First-principles data

At the r²SCAN ΔSCF level, a complex of a N dopant on a Se site and a Ta dopant on a W site in 2H-WSe2 [P6_3/mmc] (2H polytype, at the measured lattice, charge 0, atom: W with 1 N at 2.00 Å and 5 Se at 2.53 to 2.56 Å, 2.0 Å from the defect) (remark: such values missed their lab check, which had only other elements) shows a W 4f core-level shift relative to the perfect crystal of 0.01 eV, an initial-state term of ΔE_B(W 4f) (defective minus perfect crystal) of 0.02 eV and a final-state relaxation contribution to the W 4f BE shift from the perfect-lattice value of -0.01 eV.